Computed values

MgCd₂Se₃ (space group P3m1), arsenic at the selenium position (AsSe) (site 2 of 6), 1-in-18 replacement by HSE06 (remark: doubtful) => calculated largest Eg near the Fermi energy 1.432 eV, total spin moment per cell 0.000 μ_B, largest local spin magnetic moment μ_spin 0.000 μ_B